LaCuAs in No. 194; HISS; density of states within about 0.2 eV of the Fermi level: 0.668 states/eV per atom; shear modulus (Hill average): 61.72 GPa; Young's modulus (Hill average): 151.4 GPa; elastic constant C11: 192.3 GPa; elastic constant C12: 57.02 GPa; elastic constant C13: 51.48 GPa